First-principles data

formula; space group; system; theory; remark; result; measured
ScInN₂; P4̄m2, No. 115; (001) in-plane biaxial strain of +1%; optB88-vdW; -; hole effective mass (harmonic mean over directions) 1.146 m0; -
half-Heusler TaFeSb; -; -; DFT-LDA; -; hole effective mass (harmonic mean over directions) 0.944 m0; -
ZnO; F4̄3m, No. 216; -1.2% uniaxial strain parallel to [110]; DFT-LDA; -; "hole effective mass (harmonic mean over directions) 0.352 m0; E_strained − E_unstrained 0.589 meV atom⁻¹; uniaxial stress σ (positive in tension) -1.366 GPa"; unstrained ZnO (wurtzite, P63mc): hole mass 0.59 m_e (single value)
Y₂InN₃; P3̄m1, No. 164; at the lattice parameters of Sc₂InN₃; optB88-vdW; -; hole effective mass (harmonic mean over directions) 0.418 m0; -
KYS2; R-3m; -; DFT (PBEsol); -; "hole effective mass (harmonic mean over directions) 0.539 m0; VRH shear modulus G 30.01 GPa; E_VRH 74.22 GPa; elastic stiffness c11 96.46 GPa; elastic stiffness c12 25.86 GPa"; -
Al2PSb; P3m1; -; DFT (PBE); doubtful: the gap is so narrow that the bands may be inverted; hole effective mass (harmonic mean over directions) 0.261 m0; -
rock-salt SrS; -; +3% shear, axes [001] and [110]; PBE+D3; -; "hole effective mass (harmonic mean over directions) 0.577 m0; E_strained − E_unstrained 1.898 meV atom⁻¹; stress in shear 0.744 GPa"; -
hexagonal LiO; -; -; GLLB-SC; doubtful; hole effective mass (harmonic mean over directions) 3.444 m0; -
ZnTe; F4̄3m, No. 216; at p = 2 GPa; DFT (PBEsol); -; "hole effective mass (harmonic mean over directions) 0.191 m0; VRH shear modulus G 24.66 GPa; E_VRH 65.05 GPa; elastic stiffness c11 80.72 GPa; elastic stiffness c12 49.52 GPa"; ZnTe (F-43m) at ambient pressure: hole mass 0.6 m_e (300 K), shear modulus 23.5 GPa, Young's modulus 61.1 GPa, C11 71.3 GPa (300 K), C12 40.7 GPa (300 K)
hexagonal Li3P; P63/mmc; +1.5% biaxial strain in the (11-20) plane; WC; -; hole effective mass (harmonic mean over directions) 0.593 m0; -
GaAl₂Sb₂As; I4̄m2, No. 119; -; BLYP+D3; -; "hole effective mass (harmonic mean over directions) 0.078 m0; VRH shear modulus G 33.73 GPa; E_VRH 83.40 GPa; elastic stiffness c11 104.5 GPa; elastic stiffness c12 15.86 GPa"; -
tetragonal PbTiO₃; -; -; DFT (PBEsol); -; hole effective mass (harmonic mean over directions) 0.479 m0; -